Simulation summary

cubic aluminium (Al) (Fm-3m), Al-site Si at the energy barrier top for 1/6[11-2] shear on (111)
functional: RPBE on r2SCAN geometries
remark: not checked against measurements
E_seg at the site nearest the fault plane, negative for binding: -0.066 eV

hexagonal elemental ruthenium (Ru) (P6_3/mmc), substitutional Ag solute on the Ru site at a coherent (10-11) twin boundary
functional: r2SCAN
remark: not checked against measurements
ΔE_seg (smaller-volume site in the fault plane, negative = segregation favored): -0.048 eV
segregation energy at the lowest-energy site near the fault (negative = bound): -0.195 eV

cubic copper (Cu) (Fm-3m), Cu-site Au at the energy barrier top for 1/6[11-2] shear on (111)
functional: r2SCAN
remark: not checked against measurements
E_seg at the site nearest the fault plane, negative for binding: -0.068 eV
Δγ per 1% of sites (dilute random solution estimate): -2.7 mJ/m²

cubic gold (Au) (Fm-3m), Au-site As at the energy barrier top for 1/6[11-2] shear on (111)
functional: PBEsol on r2SCAN geometries
remark: not checked against measurements
E_seg at the site nearest the fault plane, negative for binding: -0.042 eV

cubic elemental silicon (Si) (Fd-3m), substitutional Sn on the Si site at the (111) intrinsic stacking fault, charge 0
functional: HSE06 on r2SCAN geometries (VASP)
remark: not checked against measurements
E_seg at the site nearest the fault plane, negative for binding: -0.065 eV

SiC (P63mc), interstitial Cu at the quadruple Shockley stacking fault (4,4) on (0001), 4H polytype, Zhdanov numbers counted towards the Si face, charge +1
functional: PBEsol on rescaled r2SCAN geometries (VASP)
remark: not checked against measurements; uncertain by about 0.01 eV from the potential step across the fault
ΔE_seg (most stable site in or adjacent to the polar fault vs. the side where the guest is lower in energy, < 0 if bound): 0.046 eV

cubic iridium (Ir) (Fm-3m), substitutional Sb on the Ir site at the (111) intrinsic stacking fault
functional: r2SCAN
remark: not checked against measurements
E_seg at the site nearest the fault plane, negative for binding: -0.273 eV

cubic molybdenum (Mo) (Im-3m), Mo-site Al at the energy barrier top for 1/2[11-1] shear on (112)
functional: r2SCAN
remark: not checked against measurements
E_seg at the site nearest the fault plane, negative for binding: -0.393 eV

one F atom filling a single Co vacancy 3.0 Å beneath the Co/Si-terminated (100) facet of CoSi, F relaxes off the site
functional: r2SCAN+rVV10 on rescaled rev-vdW-DF2 geometries
remark: the same calculation in rev-vdW-DF2 missed its lab check on pure metals; the slab may have a lower magnetic state
solute segregation energy (zero at the corresponding site 4.3 Å deep, negative where this site is more stable): -0.71 eV

cubic columbium (Nb) (Im-3m), substitutional Pd solute on the Nb site at a coherent (112) twin boundary, after sliding sideways from the ideal structure
functional: RPBE on r2SCAN geometries
remark: not checked against measurements
E_seg at the site nearest the fault plane, negative for binding: -0.008 eV

InP (F-43m), Mg on In's site at the coherent twin boundary on (111), a rotation twin, charge -1
functional: PBEsol on rescaled r2SCAN geometries (VASP)
remark: not checked against measurements; uncertain by about 0.005 eV from the potential step across the fault
dopant segregation energy at the site closest to the fault plane, taken from the side of the polar fault with the lower dopant energy, negative values meaning segregation is favored: 0.000 eV
minimum segregation energy over sites near the planar fault, for the side of the polar fault on which the defect has the lower energy, negative if bound to the fault: -0.002 eV

cubic zinc monoselenide (ZnSe) (F-43m), substitutional Cl on the Se site at the (111) intrinsic stacking fault, charge +1
functional: r2SCAN
remark: not checked against measurements
dopant segregation energy at the site closest to the fault plane, taken from the side of the polar fault with the lower dopant energy, negative values meaning segregation is favored: -0.010 eV
minimum segregation energy over sites near the planar fault, for the side of the polar fault on which the defect has the lower energy, negative if bound to the fault: -0.013 eV

hexagonal aluminium nitride (AlN) (P6_3mc), substitutional Sb solute on the Al site at the (0001) growth fault (I1), charge 0
functional: HSE06 on r2SCAN geometries
remark: not checked against measurements; a lower structure may be missing
E_seg at the site nearest the fault plane, negative for binding: -0.307 eV

cubic gallium mononitride (GaN) (F-43m), substitutional Ti on the Ga site at the (111) intrinsic stacking fault, charge +1
functional: HSE06 on r2SCAN geometries
remark: not checked against measurements
dopant segregation energy at the site closest to the fault plane, taken from the side of the polar fault with the lower dopant energy, negative values meaning segregation is favored: 0.038 eV
minimum segregation energy over sites near the planar fault, for the side of the polar fault on which the defect has the lower energy, negative if bound to the fault: -0.028 eV

cubic gallium monophosphide (GaP) (F-43m), He in an interstitial site at the intrinsic (111) stacking fault, charge 0
functional: HSE06 on r2SCAN geometries (VASP)
remark: not checked against measurements
segregation energy for the most stable site in the planar fault, with negative values meaning binding: -0.219 eV

cubic zinc telluride (ZnTe) (F-43m), substitutional N solute on the Te site at a coherent (111) twin boundary, a rotation twin, charge -1
functional: r2SCAN
remark: not checked against measurements
dopant segregation energy at the site closest to the fault plane, taken from the side of the polar fault with the lower dopant energy, negative values meaning segregation is favored: 0.039 eV
minimum segregation energy over sites near the planar fault, for the side of the polar fault on which the defect has the lower energy, negative if bound to the fault: 0.006 eV

cubic elemental rhodium (Rh) (Fm-3m), substitutional P solute on the Rh site at a coherent (111) twin boundary
functional: RPBE on r2SCAN geometries
remark: not checked against measurements; a lower structure may be missing
E_seg at the site nearest the fault plane, negative for binding: -0.071 eV
segregation energy at the lowest-energy site near the fault (negative = bound): -0.071 eV

cubic indium monoarsenide (InAs) (F-43m), substitutional Zr solute on the In site at a coherent (111) twin boundary, a rotation twin, charge +1
functional: HSE06 on r2SCAN geometries
remark: not checked against measurements
dopant segregation energy at the site closest to the fault plane, taken from the side of the polar fault with the lower dopant energy, negative values meaning segregation is favored: -0.056 eV

Ti (P63/mmc), Mg on Ti's site at the I2 stacking fault on (0001)
functional: PBEsol on r2SCAN geometries
remark: not checked against measurements
E_seg at the site nearest the fault plane, negative for binding: -0.169 eV

cubic scandium trialuminide (Al3Sc) (Pm-3m), Ta substituting for Sc at the (111) superlattice intrinsic stacking fault (SISF), with a shift of 1/3[-1-12]
functional: r2SCAN
remark: not checked against measurements; the reference site may not be converged
E_seg at the site nearest the fault plane, negative for binding: 0.052 eV
segregation energy at the lowest-energy site near the fault (negative = bound): -0.046 eV
Δγ per 1% of sites (dilute random solution estimate): 1.9 mJ/m²

orthorhombic titanium disilicide (TiSi2) (Fddd), Hf_Ti at the (001) stacking fault, with a shift of 1/4[110], axes b < a < c
functional: r2SCAN
remark: not checked against measurements
E_seg at the site nearest the fault plane, negative for binding: -0.044 eV
segregation energy at the lowest-energy site near the fault (negative = bound): -0.063 eV

Ag_Ni substitutional defect 0.7 Å beneath the Ni-terminated (100) surface of δ-Ni2Si, axes b < a < c, Ag relaxes off the site
functional: rev-vdW-DF2
remark: this method missed its lab check on pure metals
solute segregation energy (zero at the corresponding site 3.8 Å deep, negative where this site is more stable): -1.20 eV

cubic ruthenium monoaluminide (RuAl) (Pm-3m), manganese on a ruthenium site at an antiphase domain boundary lying on (110), with a shift of 1/2[1-11], after sliding sideways from the ideal structure
functional: r2SCAN
remark: not checked against measurements
E_seg at the site nearest the fault plane, negative for binding: 0.284 eV
segregation energy at the lowest-energy site near the fault (negative = bound): -0.053 eV

Ge replacing one Rh atom at a depth of 0.8 Å in Si-terminated RhSi(011) (MnP structure), axes b < a < c, Ge relaxes off the site
functional: r2SCAN+rVV10 on rescaled rev-vdW-DF2 geometries
remark: the same calculation in rev-vdW-DF2 missed its lab check on pure metals; metastable, as the impurity lies lower away from the site; reference state: a whole plane shifted sideways, so it may depend on the slab's size; reference state: metastable, as a structure with a displaced host atom lies lower
solute segregation energy (zero at the corresponding site 3.3 Å deep, negative where this site is more stable): -0.91 eV